Computed values

[DFT (r2SCAN)] carbon diffusion along the CSL heterointerface of Rh(111) and Ta-terminated TaN(0001) in the WC structure, near-coincidence 16:13 cell, rotated through 13.9°, TaN layer under 1.5% and 1.5% in-plane strain (remark: this method missed its lab check; an idealized interface; metastable, as the host can rebuild around the defect): energy of the substitutional C above the most stable state of C there = 1.88 eV
[RPBE] carbon diffusion along the coincidence-site-lattice interface between copper (111) and nitrogen-terminated TiN(111), near-coincidence 4:3 cell, rotated through 30°, TiN layer under -2.4% and -2.4% in-plane strain (remark: the same calculation in r2SCAN missed its lab check; an idealized interface): energy of the substitutional C above the most stable state of C there = 0.00 eV, energy of the interstitial C above the most stable state of C there = 0.18 eV
[DFT (PBEsol)] C diffusion along the coherent interface of Rh(111) with Ru(0001), 1:1 interface supercell, azimuthal rotation 0°, misfit strain of -0.6% and -0.6% taken up by Ru (remark: the same calculation in r2SCAN missed its lab check; an idealized interface): energy of the substitutional C above the most stable state of C there = 1.57 eV, energy of the interstitial C above the most stable state of C there = 0.00 eV